First-principles data

When ZnRhLaGe$_2$ (space group I$\bar{4}$m2, no. 119) is calculated with r2SCAN meta-GGA, the resistivity from phonons at 300 K (in the basal plane) is 63.75 μΩ cm, the resistivity from phonons at 300 K (along c) is 45.37 μΩ cm, the electron-phonon coupling constant λ is 0.646 and the electrons' mean free path at 300 K is 3.550 nm. We ran r2SCAN meta-GGA on NiZrTi$_2$ (space group P4/mmm, no. 123) and found that its resistivity from phonons at 300 K (in the basal plane) is 60.30 μΩ cm, its resistivity from phonons at 300 K (along c) is 81.03 μΩ cm, its electron-phonon coupling constant λ is 0.884 and its electrons' mean free path at 300 K is 2.145 nm.